First-principles data

At the SevenNet-0 (machine-learned potential) level, NaBiHf2O6 in No. 99 shows an E_form of -2.68 eV atom⁻¹.
According to WC, rhombohedral BiAlO3 in No. 161 has an E_form of -2.32 eV atom⁻¹.
At the DFT (PBE) level, Zr2MoHfSi4 in Pm (remark: doubtful: it includes the strain energy of another functional's geometry) shows an E_form of -0.71 eV atom⁻¹.
According to DFT (PBE), CaAl2HfO6 in No. 123 has an E_form of -2.87 eV atom⁻¹.
At the DFT (PBEsol) level, MoWO6 in P4mm shows an E_form of -2.10 eV atom⁻¹.
According to PET-OMAD-S (machine-learned potential), AgCu in P4/mmm has an E_form of 0.10 eV atom⁻¹.
At the DFT (r2SCAN) level, SnCO4 in C2/m (remark: doubtful: it includes the strain energy of another functional's geometry) shows an E_form of -1.13 eV atom⁻¹.
At the DFT (PBEsol) level, HfSnO4 in No. 115 (remark: doubtful: it includes the strain energy of another functional's geometry) shows an E_form of -2.71 eV atom⁻¹.
At the DFT (PBE) level, Ta2NbC3 in P-3m1 shows an E_form of -0.65 eV atom⁻¹.
At the PBE+U level, zircon lutetium vanadate shows an E_form of -3.21 eV atom⁻¹.
At the r2SCAN+rVV10 level, neodymium orthochromite in No. 221 (remark: not the ground state; doubtful: it includes the strain energy of another functional's geometry) shows an E_form of -3.04 eV atom⁻¹.
According to PBE+rVV10L, TiSn2Se6 in No. 164 has an E_form of -0.58 eV atom⁻¹.
At the PBE+D2 level, Al3B5N8 in No. 156 (remark: doubtful: it includes the strain energy of another functional's geometry) shows an E_form of -0.55 eV atom⁻¹.
According to DFT (r2SCAN), Ce3ZrO8 in No. 15 (remark: doubtful: it includes the strain energy of another functional's geometry) has an E_form of -3.70 eV atom⁻¹.
At the DFT (r2SCAN) level, Ca2TiMnO6 in No. 123 (remark: not the ground state; doubtful: it includes the strain energy of another functional's geometry) shows an E_form of -2.99 eV atom⁻¹.
At the BLYP level, W2S3Se in No. 187 (P-6m2 ordering, 15% unlike pairs) (remark: doubtful: it includes the strain energy of another functional's geometry) shows an E_form of -0.74 eV atom⁻¹.
At the DFT (PBEsol) level, In2GaAlO6 in No. 187 shows an E_form of -2.16 eV atom⁻¹.
According to DFT (LDA), TaMo2B6 in No. 191 (remark: doubtful: it includes the strain energy of another functional's geometry) has an E_form of -0.46 eV atom⁻¹.
At the DFT (PBE) level, RbMoIn2F6 in Fm-3m shows an E_form of -2.07 eV atom⁻¹.
According to r2SCAN+rVV10, Na2OsSe4 in No. 189 (remark: doubtful: it includes the strain energy of another functional's geometry) has an E_form of -0.43 eV atom⁻¹.
According to PET-OMat-S (machine-learned potential), VSiC2 in No. 186 has an E_form of 0.08 eV atom⁻¹.
According to rSCAN, Hf3Si3N8 in No. 6 (remark: doubtful: it includes the strain energy of another functional's geometry) has an E_form of -1.33 eV atom⁻¹.
In experiments on SiS2 (Ibam), the formation enthalpy is -250.6 kJ/mol (298 K). According to PET-MAD-S 1.6 (machine-learned potential), HP3-silicon(IV) sulfide (remark: doubtful: it includes the strain energy of another functional's geometry) has an E_form of -0.76 eV atom⁻¹.
According to PET-OMAD-S (machine-learned potential), HfTiGe2 in No. 31 has an E_form of -0.70 eV atom⁻¹.
At the MACE-MPA-0+D3(BJ) (machine-learned potential) level, Hf2S3Se in No. 156 shows an E_form of -1.62 eV atom⁻¹.
At the DFT (PBEsol) level, CaHgOS in No. 186 shows an E_form of -1.47 eV atom⁻¹.
As measured, LiNbO3 (R3c) has a formation enthalpy of -1338 kJ/mol. At the DFT (PBEsol) level, ferroelectric LiNbO3 in R3c (remark: doubtful: it includes the strain energy of another functional's geometry) shows an E_form of -2.64 eV atom⁻¹.
At the rev-vdW-DF2 level, MgSnO2 in Amm2 shows an E_form of -1.86 eV atom⁻¹.
At the DFT (PBE) level, delafossite silver aluminum oxide in No. 166 shows an E_form of -1.98 eV atom⁻¹.
According to DFT (LDA), Na2Ag2SeTe in No. 99 has an E_form of -0.55 eV atom⁻¹.
According to r2SCAN+rVV10, Ta2WSi6 in C222 (remark: doubtful: it includes the strain energy of another functional's geometry) has an E_form of -0.39 eV atom⁻¹.
At the PET-OMat-S (machine-learned potential) level, VZr2CN2 in No. 156 shows an E_form of -1.28 eV atom⁻¹.